crystal & symmetry & case & functional & remark & result \\
\hline
Na3SbCo2O6 & C2/m & (010) surface, 4.5 Å film & PBEsol+DMFT & - & largest lasting magnetic moment of any d shell in the paramagnetic regime 2.841 μ_B; instantaneous d-shell moment (maximum over sites) 2.873 μ_B \\
Ti5Co & P63/mmc & (10-10) facet, 4.7 Å thick film & PBEsol+DMFT & - & largest lasting magnetic moment of any d shell in the paramagnetic regime 0.339 μ_B; instantaneous d-shell moment (maximum over sites) 1.696 μ_B; effective mass enhancement 1.270 \\
FePtPd2Ni4 & Pmmm & - & PBEsol+DMFT & - & largest lasting magnetic moment of any d shell in the paramagnetic regime 2.751 μ_B; instantaneous d-shell moment (maximum over sites) 2.910 μ_B \\
CuAl2-type FeGe2 & - & Sn substitutional on Ge (SnGe), 1/16 substitution & PBEsol+DMFT & - & largest lasting magnetic moment of any d shell in the paramagnetic regime 1.010 μ_B; instantaneous d-shell moment (maximum over sites) 1.941 μ_B \\
ZrNiAuAl & P-3m1 & (10-10) surface, 3.7 Å film & PBEsol+DMFT & - & largest lasting magnetic moment of any d shell in the paramagnetic regime 0.064 μ_B; instantaneous d-shell moment (maximum over sites) 1.009 μ_B; effective mass enhancement 1.085 \\
Co4Pt5Ni & P4/mmm & (1 1 0) facet, 3.8 Å thick film & PBEsol+DMFT & - & largest lasting magnetic moment of any d shell in the paramagnetic regime 1.896 μ_B; instantaneous d-shell moment (maximum over sites) 2.024 μ_B \\
Ba2FeTaO6 & P4/mmm & S substitutional on O (SO) (next to 2 Ta), 1/24 substitution & PBEsol+DMFT & not the ground state & largest lasting magnetic moment of any d shell in the paramagnetic regime 4.680 μ_B; instantaneous d-shell moment (maximum over sites) 4.710 μ_B \\
TiMn2 & Fd-3m & neutral Mn vacancy defect (VMn), supercell size: 24 atoms & PBEsol+DMFT & - & largest lasting magnetic moment of any d shell in the paramagnetic regime 0.844 μ_B; instantaneous d-shell moment (maximum over sites) 2.265 μ_B \\
Cu2ZnO4 & I41/amd & Cd substituting for Zn, 1 in 4 & PBEsol+DMFT & not the ground state & largest lasting magnetic moment of any d shell in the paramagnetic regime 1.656 μ_B; instantaneous d-shell moment (maximum over sites) 1.732 μ_B \\
CoPd4Al5 & P4/mmm & (1 0 1) facet, 8.7 Å thick film & PBEsol+DMFT & - & largest lasting magnetic moment of any d shell in the paramagnetic regime 0.314 μ_B; instantaneous d-shell moment (maximum over sites) 1.360 μ_B; effective mass enhancement 1.188 \\
FeIr2Rh & Pmm2 & neutral Rh vacancy defect (VRh), supercell size: 32 atoms & PBEsol+DMFT & not the ground state & largest lasting magnetic moment of any d shell in the paramagnetic regime 1.917 μ_B; instantaneous d-shell moment (maximum over sites) 2.477 μ_B \\
La2Ir4CoAs3 & P-4m2 & neutral As-on-Ir antisite defect (AsIr) (site 1 of 3), supercell size: 30 atoms & PBEsol+DMFT & - & largest lasting magnetic moment of any d shell in the paramagnetic regime 1.369 μ_B; instantaneous d-shell moment (maximum over sites) 1.786 μ_B \\
epsilon carbide (Fe3C) & - & - & PBEsol+DMFT & - & largest lasting magnetic moment of any d shell in the paramagnetic regime 1.342 μ_B; instantaneous d-shell moment (maximum over sites) 2.155 μ_B \\
Cr2NbMoN4 & P3m1 & neutral N interstitial, 32-atom cell & PBEsol+DMFT & - & largest lasting magnetic moment of any d shell in the paramagnetic regime 1.055 μ_B; instantaneous d-shell moment (maximum over sites) 2.188 μ_B \\
LaPdGaAl2 & - & slab cut parallel to the (100) plane, film thickness ca. 9 Å, Miller indices {100} in the underlying tetragonal lattice, Tl substitution at the outermost Al positions & PBEsol+DMFT & - & largest lasting magnetic moment of any d shell in the paramagnetic regime 0.000 μ_B; instantaneous d-shell moment (maximum over sites) 0.700 μ_B; effective mass enhancement 1.002 \\
Ti2MnSe6 & C2/m & - & PBEsol+DMFT & - & largest lasting magnetic moment of any d shell in the paramagnetic regime 3.103 μ_B; instantaneous d-shell moment (maximum over sites) 3.345 μ_B \\